Simulation summary

Q: What does transition-state theory on rev-vdW-DF2//r2SCAN+rVV10 give for the etch step (*NH)SiF(CH3)2 + H2O(g) → *NH2 + SiF(CH3)2(OH)(g) (H2O breaking the last Si-N back bond) on α-cristobalite SiO2(101) surface with 4.9 single silanols/nm² (1.63 nm² surface cell) (remark: r2SCAN+rVV10 missed its lab check on barriers)?
A: The log10 of the rate of crossing the barrier in s⁻¹ (from the gas at 1 Torr, per free site, 25 °C) is -6.9, the log10 of the rate of crossing the barrier in s⁻¹ (from the gas at 1 Torr, per free site, 250 °C) is -3.0, the log10 of the rate of crossing the barrier in s⁻¹ (from the gas at 1 Torr, per free site, 600 °C) is -0.7, the log10 of the rate constant of crossing the barrier in s⁻¹ (from the adsorbed state, 25 °C) is -3.8, the log10 of the rate constant of crossing the barrier in s⁻¹ (from the adsorbed state, 250 °C) is 3.3 and the log10 of the rate constant of crossing the barrier in s⁻¹ (from the adsorbed state, 600 °C) is 7.1.

Task: estimate the ωB97M-V//r2SCAN+rVV10 result for SF6 adsorbed on the clean m-HfO2(001) surface (molecularly adsorbed at 0.95 per nm²) (remark: not checked against measurements; the surface is metastable, as it has a lower form).
Answer: adsorption energy (negative if bound) -0.43 eV